Simulation summary

## ScB2C2 (P4/mbm), spin-orbit: if heavy
anisotropic Eliashberg theory in r²SCAN results
T$_c$ (anisotropic Eliashberg, r2SCAN, any SOC correction included): 1.3 K